With AM05, we obtain for CuAlBr₄ (space group I-4) an elastic constant C33 of 18.03 GPa, an elastic constant C44 of 10.02 GPa, a Poisson's ratio (Hill average) of 0.199, a longitudinal speed of sound in a polycrystal of 2.083 km/s, a transverse speed of sound in a polycrystal of 1.277 km/s and an elastic Debye temperature of 134.9 K.
With r2SCAN, we obtain for MoPt₄ (space group R-3m) an elastic constant C33 of 432.8 GPa, an elastic constant C44 of 57.65 GPa, a Poisson's ratio (Hill average) of 0.376, a longitudinal speed of sound in a polycrystal of 4.395 km/s, a transverse speed of sound in a polycrystal of 1.957 km/s and an elastic Debye temperature of 264.9 K.
Calculations on Sr₂CdZnO₂S₂ (space group P3m1) (in the Ba₂CdZnO₂S₂ lattice) with r²SCAN+rVV10 yield an elastic constant C33 of 63.87 GPa, an elastic constant C44 of 21.35 GPa, a Poisson's ratio (Hill average) of 0.246, a longitudinal speed of sound in a polycrystal of 4.108 km/s, a transverse speed of sound in a polycrystal of 2.383 km/s and an elastic Debye temperature of 279.4 K.
Calculations on Na2LiRhH6 (space group P-3m1) with PBEsol yield an elastic constant C33 of 67.78 GPa, an elastic constant C44 of 5.84 GPa, a Poisson's ratio (Hill average) of 0.215, a longitudinal speed of sound in a polycrystal of 4.054 km/s, a transverse speed of sound in a polycrystal of 2.444 km/s and an elastic Debye temperature of 357.6 K.